First-principles data

Q: What does r2SCAN+rVV10 give for melt-quenched amorphous germanium-silicon-tellurium-selenium (17 at.% Ge, 14 at.% Si, 12 at.% Te and 57 at.% Se) (remark: a learned potential made the glass; this method failed its lab check; its conductivities tend to be low)?
A: The κAF(300 K) is 0.131 W/(m K) and the thermal diffusivity at 300 K is 0.110 mm²/s.